Calculated properties

1. Ga2HfBr4Cl2 [C2/m]: r2SCAN+rVV10 electron occupation of the 3p subshell per chlorine atom 5.4, Cl 3p-band center vs. VBM (occupied states) -2.38 eV
2. CoSeO4·5H2O [P-1]: r2SCAN+U+rVV10 net spin moment 0.1 μB per atom
3. VSi2O6 [C2/c]: r2SCAN+U effective mass of electrons 7.10 mₑ
4. Ba$_{2}$PdIn$_{7}$ [P$\bar{4}$m2, tetragonal]: r²SCAN reflectivity (450 nm) 60 %, reflectivity (550 nm) 59 %, reflectivity (633 nm) 60 %, reflectivity (650 nm) 61 %
5. Cs(C$_{2}$HO$_{4}$)(C$_{2}$H$_{2}$O$_{4}$)·2H$_{2}$O [P$\bar{1}$, triclinic]: r2SCAN+rVV10 hole effective mass along a direction 6° from [01$\bar{1}$] 9.4 mₑ, hole effective mass along a direction 22° from [111] 35 mₑ
6. NbCrP [Pnma, orthorhombic]: r²SCAN plasma frequency ω$_{p}$ 2.11 eV, RMS Fermi velocity 2.54 ×10⁵ m/s, ρ$_{0λ}$ product 30.6 ×10⁻¹⁶ Ω m², minimum plasma frequency 2.08 eV, max. plasma freq. 2.14 eV, ρλ product along the best axis 30.4 ×10⁻¹⁶ Ω m²
7. C12H8CdCl2N2 [C2/c]: r2SCAN+rVV10 effective mass of holes at 10° to the c-axis 5.3 mₑ, hole mass 10° off the bc-plane normal 12 mₑ, hole mass along the b-axis 28 mₑ
8. Hf4SnC2S [P-6m2]: r²SCAN absolute value of the nuclear quadrupole coupling constant of sulfur 5.59 MHz, position of the highest-frequency peak in the sulfur NQR spectrum 2.79 MHz
9. Sc$_{3}$NiC$_{4}$ [Immm, orthorhombic]: r²SCAN single-crystal elastic constant C11 327 GPa, single-crystal elastic constant C12 99.5 GPa, single-crystal elastic constant C13 100 GPa, single-crystal elastic constant C22 409 GPa, single-crystal elastic constant C23 86.9 GPa, single-crystal elastic constant C33 364 GPa
10. TaVMoFe [F-43m]: r²SCAN imaginary part of the interband dielectric function at 0.5 eV 60, imaginary part of the interband dielectric function at 0.75 eV 57, imaginary part of the interband dielectric function at 1 eV 57, imaginary part of the interband dielectric function at 1.25 eV 46, imaginary part of the interband dielectric function at 1.5 eV 34, imaginary part of the interband dielectric function at 2 eV 29
11. potassium germanide [I4$_{1}$/acd, tetragonal]: r²SCAN m$_{e}$* (DOS) 0.91 mₑ, N$_{C}$ (300 K) 2.2e+19 per cm³, energy offset of the second conduction band from the first 0.00 eV, effective mass of holes 0.92 mₑ, DOS effective mass m*$_{DOS}$ (holes) 0.78 mₑ, VB effective density of states at room temperature 1.7e+19 per cm³
12. Pd7GaP2 [I4/mmm]: r²SCAN CIELAB lightness 81, CIE a* 1, color parameter b* 8, CIELAB chroma 8